First-principles data

According to transition-state theory on r2SCAN+rVV10, the reaction C10H23Si* + H2O → C10H24OSi + H* at a full inhibitor layer of (dimethylamino)dimethyl(octyl)silane (bound by SiMe2(nOct)(NMe2) + H* → SiC10H23* + C2H7N; 2.8 per nm²) on amorphous SiO2 with 4.1 OH per nm² (1.45 nm² cell, gas at 10 Pa) (remark: this method missed its lab check on layers' densities and losses; one patch of a glass that a learned potential made; the reference surface relaxed to a lower form; the slab has a lower form) has a decadic logarithm of the rate constant for release of the gaseous product from the surface in s⁻¹ at 250 °C of 8.3 and a decadic logarithm of the reaction probability per incident molecule at 250 °C of -12.8.

According to r2SCAN+rVV10, the reaction [C2H5S2]* + MoCl5 → Cl* + [C2H5S2]MoCl4* at a full inhibitor layer of 1,2-ethanedithiol (bound by ethanedithiol → C2H5S2* + ½ H2; 3.4 per nm²) on clean TiN(100) surface (in-plane cell area 1.78 nm²) (remark: not checked against measurements; its electronic state is in doubt; the adsorbed precursor is ionized, so this holds only at about one per cell; the reference layer relaxed to a lower form) has a ΔE‡ (from the adsorbed state) of 0.72 eV.

At the transition-state theory on optB88-vdW//r2SCAN+rVV10 level, the reaction [C7H17NO2Si]H* + Hf(NMe2)4 → [C7H17NO2Si]Hf(NMe2)3* + HNMe2 (Hf(NMe2)4 = tetrakis(dimethylamido)hafnium) at a full inhibitor layer of (3-aminopropyl)triethoxysilane (bound by APTES + H* → SiC7H18NO2* + C2H6O; 1.7 per nm²) on a-HfO₂ with a surface OH coverage of 6.7 per nm² (1.19 nm² supercell, gas pressure 10 Pa) (remark: not checked against measurements; one patch of a glass that a learned potential made; with estimated vibrations) shows an Arrhenius activation energy for reaction from the adsorbed state (250 °C) of 0.68 eV, a log10 of the forward rate constant from the adsorbed state (s⁻¹) at 250 °C of 5.5 and a decadic logarithm of the reaction probability per incident molecule at 250 °C of -3.8.

At the transition-state theory on rev-vdW-DF2//r2SCAN+rVV10 level, the reaction C4H10N* + H2O → BuNH2 + OH* at a full inhibitor layer of butylamine (bound by BuNH2 → C4H10N* + ½ H2; 6.1 per nm²) on clean tungsten (110) surface (1.48 nm² supercell, gas pressure 10 Pa) (remark: r2SCAN+rVV10 missed its lab check on layers' densities and losses; the loss may only thin the layer) shows a log10 of the site-normalized net reaction rate in s⁻¹ at 150 °C, with competing channels neglected of -6.2, a log10 of the site-normalized net reaction rate in s⁻¹ at 250 °C, with competing channels neglected of -4.7, a log10 of the site-normalized net reaction rate in s⁻¹ at 350 °C, with competing channels neglected of -3.7 and a log10 of the site-normalized net reaction rate in s⁻¹ at 450 °C, with competing channels neglected of -3.0.

At the RPBE//r2SCAN+rVV10 level, the reaction C5H9O2* + H2O → tBuCOOH + OH* at a full inhibitor layer of pivalic acid (bound by tBuCOOH → C5H9O2* + ½ H2; 3.8 per nm²) on clean ruthenium (0001) surface (in-plane cell area 1.57 nm²) (remark: r2SCAN+rVV10 missed its lab check on layers' densities and losses) shows a ΔE‡ (from the adsorbed state) of 0.72 eV, an apparent activation energy relative to the separated reactants of 0.52 eV, a reaction energy with the products still adsorbed, referenced to the separated reactants of 0.47 eV, a reaction energy from the separated reactants to the separated products of -1.03 eV, a reaction energy between isolated reactants and isolated products, surface annealed of -1.22 eV and an E_des of the gaseous product of -1.50 eV.

At the transition-state theory on optB88-vdW//r2SCAN+rVV10 level, the reaction RuO4 → RuO3* + O* at a full inhibitor layer of butyl(dimethylamino)dimethylsilane (bound by SiMe2(nBu)(NMe2) → SiC8H20N* + ½ H2; 1.3 per nm²), less one molecule per cell, on clean copper (111) surface (1.48 nm² supercell, gas pressure 10 Pa) (remark: not checked against measurements; with estimated vibrations) shows an Arrhenius activation energy for reaction from the adsorbed state (250 °C) of 0.82 eV, a log10 of the forward rate constant from the adsorbed state (s⁻¹) at 250 °C of 5.3, a log10(k_rev/s⁻¹) at 250 °C of 9.0 and a log10 of the forward rate per site in s⁻¹ at 250 °C, ignoring the reverse reaction of 4.2.